Calculated properties

## tetragonal MoPd2Au in #123
r²SCAN results
N(E_F): 0.55 per eV per atom

## monoclinic Ni2Pd6Au in #12
r²SCAN results
N(E_F): 0.73 per eV per atom

## Sc4CuAuC2 in P-6m2
r²SCAN results
N(E_F): 0.53 per eV per atom

## LaW2B6 in Immm
r²SCAN results
N(E_F): 0.27 per eV per atom

## orthorhombic Y2CuSi in #38
r²SCAN results
N(E_F): 0.68 per eV per atom

## NiSn4 in P4/mmm
r²SCAN results
N(E_F): 0.42 per eV per atom

## monoclinic VNi2Ir8 in #12
r²SCAN results
N(E_F): 0.91 per eV per atom

## orthorhombic Mg3Pt4Ga4 in #71
r²SCAN results
N(E_F): 0.37 per eV per atom

## orthorhombic LaGe3 in #63
r²SCAN results
N(E_F): 0.33 per eV per atom

## orthorhombic Mg2HfZr4 in #65
r²SCAN results
N(E_F): 1.00 per eV per atom

## tetragonal Mg2TiGa in #123
r²SCAN results
N(E_F): 0.22 per eV per atom

## ScHfRhGa in P4mm
r²SCAN results
N(E_F): 0.49 per eV per atom

## hexagonal Ti6BBi2 in #189
r²SCAN results
N(E_F): 0.34 per eV per atom

## Ca2CoGa3 in P63/mmc
r²SCAN results
N(E_F): 0.42 per eV per atom

## La3PdGa10 in Pmmm
r²SCAN results
N(E_F): 0.32 per eV per atom

## cubic YScAgAu in #216
r²SCAN results
N(E_F): 0.62 per eV per atom

## tetragonal AgAuAl in #107
r²SCAN results
N(E_F): 0.23 per eV per atom

## tetragonal MnFe2Rh in #119
r²SCAN results
N(E_F): 0.93 per eV per atom

## CoPt5 in C2/m
r²SCAN results
N(E_F): 1.01 per eV per atom

## La3AlO in Pm-3m
r²SCAN+rVV10 results
N(E_F): 0.48 per eV per atom

## monoclinic CsK2MnCl8 in #10
r²SCAN+U+rVV10 results
N(E_F): 0.045 per eV per atom

## monoclinic CePd3As2 in #12
r²SCAN results
N(E_F): 0.47 per eV per atom

## orthorhombic Sc3Mn2RhGe3 in #38
r²SCAN results
N(E_F): 0.40 per eV per atom

## cubic Ag3ZrF8 in #221
r²SCAN results
N(E_F): 0.70 per eV per atom